DFT results

CsAuC2 [P4/mmm] was studied in B3LYP+SOC, where its lowest optical-branch frequency at the BZ center (negative for an imaginary mode) equals 22.76 1/cm.
RbHS (rubidium hydrosulfide) [P2_1/m] was studied in DFT-PBEsol, where its lowest optical-branch frequency at the BZ center (negative for an imaginary mode) equals 29.82 1/cm, its ε∞ (isotropic average) equals 2.915 and its n∞ (orientational average) equals 1.707.
SrAgSi [P6_3/mmc] (at the lattice parameters of SrCuSi) was studied in DFT-PBEsol, where its lowest optical-branch frequency at the BZ center (negative for an imaginary mode) equals 64.07 1/cm.
WO3 [Pbcn] (at 3 GPa) was studied in DFT-r2SCAN, where its lowest optical-branch frequency at the BZ center (negative for an imaginary mode) equals -63.50 1/cm.
Within DFT-PBEsol, Al3N2As [I-4m2] is found to have a lowest optical-branch frequency at the BZ center (negative for an imaginary mode) of 130.8 1/cm.
Within HISS, Cu3ZnAl2 [P4/mmm] is found to have a lowest optical-branch frequency at the BZ center (negative for an imaginary mode) of 109.4 1/cm.
Within DFT (LDA), alpha-SnS [Pnma] (-2.25% uniaxial strain along [010], other dimensions held) (remark: doubtful: it relaxed to a cell whose proportions differ from the given one's by over 8%) is found to have a lowest optical-branch frequency at the BZ center (negative for an imaginary mode) of 39.51 1/cm.
layered perovskite Rb2MgF4 was studied in DFT-r2SCAN, where its lowest optical-branch frequency at the BZ center (negative for an imaginary mode) equals 83.02 1/cm.